Computed values

a-InGaZnO4 model prepared by cooling at 270 K/ps, O atom (neighbours Ga at 1.82 Å (which has 4 O), Ga at 1.86 Å (4 O), Zn at 1.98 Å (5 O); 3.28 Å from the defect) at an O vacancy (charge 0; the missing O was bonded to 2 In and 2 Zn; nearest metals In at 1.4 Å, Zn at 2.0 Å, Zn at 2.0 Å, Zn at 3.3 Å and Ga at 3.3 Å), broadening width 1 eV, energies corrected to reproduce the experimental peak in ZnO by LAK with a full core hole on r2SCAN geometries (remark: such values missed their lab check; a learned potential made the glass; the structure isn't a minimum in HSE06; includes a lasting rearrangement of the glass) → O K-edge absorption onset at a cross section of 0.25 Mb 532.56 eV, O K-edge XAS intensity-weighted average energy (IWAE, 528–548 eV) 538.81 eV, energy position of peak 1 of 2 in the O K-edge X-ray absorption near-edge structure 535.1 eV, hν at the 2nd of 2 O K-edge absorption maxima 537.5 eV
amorphous In-Zn oxide (In:Zn = 1:5), O atom (neighbours Zn at 1.89 Å (which has 3 O), Zn at 1.94 Å (4 O), Zn at 1.98 Å (4 O), Zn at 2.00 Å (4 O); 3.04 Å from the defect) at an O vacancy (charge +2; the missing O was bonded to 1 In and 3 Zn; nearest metals Zn at 2.4 Å, Zn at 2.5 Å, Zn at 2.7 Å, Zn at 3.1 Å and In at 3.1 Å), 1 eV broadening, energy scale calibrated to ZnO's measured peak by r2SCAN with half a core hole (remark: such values missed their lab check; a learned potential made the glass; includes a lasting rearrangement of the glass) → O K-edge absorption onset at a cross section of 0.25 Mb 531.71 eV, O K-edge XAS intensity-weighted average energy (IWAE, 528–548 eV) 539.04 eV, energy position of peak 1 of 2 in the O K-edge X-ray absorption near-edge structure 533.6 eV, hν at the 2nd of 2 O K-edge absorption maxima 537.8 eV
amorphous In-Ga-O with In:Ga = 1:5, O atom (neighbours Ga at 1.84 Å (which has 5 O), Ga at 1.92 Å (5 O), In at 2.07 Å (5 O)), no defects, quench #1, broadening = 1 eV, energy calibrated to expt. ZnO peak by r2SCAN with a full core hole (remark: such values missed their lab check; a learned potential made the glass) → O K-edge absorption onset at a cross section of 0.25 Mb 531.91 eV, O K-edge XAS intensity-weighted average energy (IWAE, 528–548 eV) 539.00 eV, energy position of peak 1 of 3 in the O K-edge X-ray absorption near-edge structure 534.6 eV, hν at the 2nd of 3 O K-edge absorption maxima 539.3 eV, O K-edge XANES peak position (peak 3 of 3) 542.1 eV
amorphous In-Zn-O with In:Zn = 1:2, O atom (neighbours Zn at 2.02 Å (which has 4 O), Zn at 2.06 Å (4 O), Zn at 2.08 Å (4 O), In at 2.13 Å (5 O); 2.32 Å from the defect) at an O vacancy (charge +2; the missing O was bonded to 3 In and 2 Zn; nearest metals Zn at 2.2 Å, In at 2.4 Å, In at 2.4 Å, Zn at 2.4 Å and In at 2.6 Å), broadening width 1 eV, energies corrected to reproduce the experimental peak in ZnO by r2SCAN with half a core hole (remark: such values missed their lab check; a learned potential made the glass) → O K-edge absorption onset at a cross section of 0.25 Mb 531.43 eV, O K-edge XAS intensity-weighted average energy (IWAE, 528–548 eV) 538.61 eV, energy position of peak 1 of 3 in the O K-edge X-ray absorption near-edge structure 534.0 eV, hν at the 2nd of 3 O K-edge absorption maxima 538.1 eV, O K-edge XANES peak position (peak 3 of 3) 544.5 eV
amorphous oxide with a metal composition of In:Ga:Zn = 2:1:3, O atom (neighbours Ga at 1.89 Å (which has 4 O), Zn at 1.95 Å (5 O), Zn at 1.96 Å (4 O), In at 2.18 Å (6 O)), no defects, quench #4, broadening = 1 eV, energy calibrated to expt. ZnO peak by r2SCAN with half a core hole (remark: such values missed their lab check; a learned potential made the glass) → O K-edge absorption onset at a cross section of 0.25 Mb 532.64 eV, O K-edge XAS intensity-weighted average energy (IWAE, 528–548 eV) 539.28 eV, energy position of peak 1 of 3 in the O K-edge X-ray absorption near-edge structure 535.0 eV, hν at the 2nd of 3 O K-edge absorption maxima 537.2 eV, O K-edge XANES peak position (peak 3 of 3) 538.9 eV
amorphous In-Ga-Zn oxide (In:Ga:Zn = 2:1:1), O atom (neighbours Zn at 2.05 Å (which has 4 O), In at 2.15 Å (6 O), In at 2.17 Å (6 O), In at 2.20 Å (3 O); 3.39 Å from the defect) at an O vacancy (charge 0; the missing O was bonded to 1 In and 2 Ga; nearest metals In at 1.5 Å, Ga at 1.7 Å, Ga at 2.8 Å, Zn at 3.2 Å and Zn at 3.3 Å), 1 eV broadening, energy scale calibrated to ZnO's measured peak by LAK with a full core hole on r2SCAN geometries (remark: such values missed their lab check; a learned potential made the glass) → O K-edge absorption onset at a cross section of 0.25 Mb 531.50 eV, O K-edge XAS intensity-weighted average energy (IWAE, 528–548 eV) 538.22 eV, energy position of peak 1 of 4 in the O K-edge X-ray absorption near-edge structure 533.8 eV, hν at the 2nd of 4 O K-edge absorption maxima 537.2 eV, O K-edge XANES peak position (peak 3 of 4) 541.2 eV, photon energy of the 4th of 4 absorption maxima at the oxygen K edge 546.4 eV
amorphous In-Ga-Zn oxide (In:Ga:Zn = 1:1:2), O atom (neighbours Ga at 1.91 Å (which has 4 O), Ga at 1.98 Å (4 O), In at 2.19 Å (5 O), In at 2.26 Å (6 O); 2.0 Å from the defect) at an O vacancy (charge +2; the missing O was bonded to 1 In and 2 Ga; nearest metals Ga at 1.8 Å, In at 2.4 Å, Ga at 2.7 Å, Ga at 3.2 Å and In at 3.6 Å), 1 eV broadening, energy scale calibrated to ZnO's measured peak by LAK with a full core hole on r2SCAN geometries (remark: such values missed their lab check; a learned potential made the glass) → O K-edge absorption onset at a cross section of 0.25 Mb 532.50 eV, O K-edge XAS intensity-weighted average energy (IWAE, 528–548 eV) 538.57 eV, energy position of peak 1 of 3 in the O K-edge X-ray absorption near-edge structure 534.1 eV, hν at the 2nd of 3 O K-edge absorption maxima 537.9 eV, O K-edge XANES peak position (peak 3 of 3) 546.3 eV
amorphous In-Ga oxide (In:Ga = 2:1), O atom (neighbours Ga at 1.92 Å (which has 4 O), Ga at 1.93 Å (6 O), In at 2.23 Å (4 O), In at 2.62 Å (7 O); 2.34 Å from the defect) at an O vacancy (charge 0; the missing O was bonded to 2 In and 1 Ga; nearest metals In at 1.5 Å, In at 1.8 Å, Ga at 1.9 Å, Ga at 3.5 Å and In at 3.6 Å), 1 eV broadening, energy scale calibrated to ZnO's measured peak by LAK with a full core hole on r2SCAN geometries (remark: such values missed their lab check; a learned potential made the glass) → O K-edge absorption onset at a cross section of 0.25 Mb 531.77 eV, O K-edge XAS intensity-weighted average energy (IWAE, 528–548 eV) 538.66 eV, energy position of peak 1 of 3 in the O K-edge X-ray absorption near-edge structure 534.1 eV, hν at the 2nd of 3 O K-edge absorption maxima 538.8 eV, O K-edge XANES peak position (peak 3 of 3) 544.5 eV